Simulation summary

Crystal, Symmetry, Case, Method, Remark, Average electronic part of the relative permittivity, Zero-frequency electronic refractive index (directional average)
MgCd2ZnSe4, "Pm, no. 6", at 0.5 GPa, DFT-PBEsol, doubtful, 6.668, 2.582